First-principles data

At the DFT-HSE06 level, magnesium aluminum oxide spinel in Fd-3m shows a theoretical bandgap of 7.21 eV.

At the DFT-HSE06 level, monoclinic Ba2CuAgCd2S5 in Cm (+2.25% biaxial strain in the (001) plane, other dimensions held) shows a theoretical bandgap of 1.87 eV.

At the r²SCAN+SOC level, rhombohedral Y2In2GaN5 in R-3m (-0.75% biaxial strain in the (10-10) plane) shows a theoretical bandgap of 1.71 eV.

According to DFT-HSE06, tetragonal MnPtNi2 in P4/mmm has a theoretical bandgap of 0.00 eV.

At the PBEsol+DMFT level, tetragonal ordered Fe4CoSn0.5Si0.5 in I4/mmm shows a theoretical bandgap of 0.00 eV.

At the DFT-HSE06 level, CoNiP in P-62m (on the lattice of RhNiP) shows a theoretical bandgap of 0.00 eV.

At the DFT-HSE06 level, tetragonal Al2SbBi in I-42d shows a theoretical bandgap of 1.22 eV.

At the DFT (LDA) level, tetragonal VTaSi in P4/nmm shows a theoretical bandgap of 0.00 eV.

At the TM level, rhombohedral Cu2MoBr6 in R-3 shows a theoretical bandgap of 0.00 eV.

According to DD-r²SCANH, cristobalite-type PNO in I212121 (+2% biaxial strain in the (010) plane, other dimensions held) has a theoretical bandgap of 8.44 eV.

According to LC-ωPBE, orthorhombic ordered Zn0.5Cd0.5S0.25Se0.5Te0.25 in Amm2 has a theoretical bandgap of 6.15 eV.

At the optB86b-vdW level, HfZr2B6 in P6/mmm shows a theoretical bandgap of 0.00 eV.

According to DFT-HSE06, tetragonal Ba3LaC4 in I4/mmm (on the lattice of Ba3LaO4) has a theoretical bandgap of 0.00 eV.

At the DFT-HSE06 level, rhombohedral MoW2N3 in R32 shows a theoretical bandgap of 0.00 eV.

According to DFT-HSE06, rhombohedral ordered Ge0.1Sn0.9 in R3m (-1.5% biaxial strain in the (0001) plane) has a theoretical bandgap of 0.00 eV.

At the HSE12s level, trigonal Pt2AgB in P-3m1 (remark: doubtful: it relaxed to a cell whose proportions differ from the given one's by over 8%) shows a theoretical bandgap of 0.00 eV.

At the DFT-HSE06 level, monoclinic ScB3N4 in Pm shows a theoretical bandgap of 2.05 eV.

According to DD-r²SCANH, BaAu2SiTe3Se in P1 (-0.8% uniaxial strain along [100]) has a theoretical bandgap of 1.65 eV.

According to TPSSh, triclinic Cu2ZnGeTe2Se2 in P1 has a theoretical bandgap of 0.72 eV.

According to DFT-HSE06, Au2Zn in I4/mmm has a theoretical bandgap of 0.00 eV.

At the DFT-PBEsol level, orthorhombic MgAu2SiSe4 in Pmn21 shows a theoretical bandgap of 1.07 eV.

At the HISS+SOC level, tetragonal TaTi4Al5 in P4/mmm shows a theoretical bandgap of 0.00 eV.

According to rMS-RPBEl, trigonal AlSnSe3 in P-31m has a theoretical bandgap of 0.62 eV.

According to DFT-r2SCAN, tetragonal YIn2GaN4 in P-42m (on the lattice of YScIn2N4) has a theoretical bandgap of 0.79 eV.

At the DFT-PBEsol level, monoclinic BeCu2SnSe2S2 in C2 shows a theoretical bandgap of 0.28 eV.

According to DFT-r2SCAN, Hf4Nb4MgIn in Cmmm has a theoretical bandgap of 0.00 eV.

At the HISS level, tetragonal RhNi2Zn3 in P4/mmm shows a theoretical bandgap of 0.00 eV.

According to DFT-HSE06, cadmium metagermanate ilmenite has a theoretical bandgap of 3.38 eV.

At the DFT-HSE06 level, orthorhombic ordered Mg0.5Hg0.5S in Pmc21 shows a theoretical bandgap of 2.24 eV.

According to DFT-HSE06, monoclinic Na2SrI4 in C2/m has a theoretical bandgap of 4.66 eV.

According to SCAN+rVV10, orthorhombic Ga2BN2As in Imm2 has a theoretical bandgap of 0.88 eV.

At the GW (G0W0 from r²SCAN) level, hexagonal lithium niobite in P63/mmc shows a theoretical bandgap of 2.53 eV.